Calculated properties

optB86b-vdW predicts that the Mg-Ag-In compound Mg$_{4}$Ag$_{3}$In (space group P4/mmm) has a mean density of states in a window of roughly ±0.4 eV centred on E$_{F}$ of 0.276 states/eV per atom.